According to r2SCAN+rVV10, lanthanum iridium selenide (La₄IrSe₃) in Cmmm has a redness a* less yellowness b* of 15.5. At the r2SCAN+rVV10 level, the Ba-Cu-Sn compound BaCuSn₂ in Cmcm shows a redness a* less yellowness b* of -4.0. At the r2SCAN+rVV10 level, SrNi2Sn2 in P4/nmm shows a redness a* less yellowness b* of -2.9. According to r2SCAN+rVV10, silver telluride (Ag₂Te₃) in Fdd2 has a redness a* less yellowness b* of -2.5. At the r2SCAN level, hafnium selenide (Hf₂Se) in Pnnm shows a redness a* less yellowness b* of -2.0. At the r2SCAN+rVV10 level, the Ca-Mg-Bi compound CaMgBi in I4/mmm shows a redness a* less yellowness b* of 0.3. According to r2SCAN, the Fe-Co-Ga compound Fe₂Co₃Ga in P3̄m1 has a redness a* less yellowness b* of -2.6. At the r2SCAN level, La3BiTe2 in Cmmm shows a redness a* less yellowness b* of 3.6.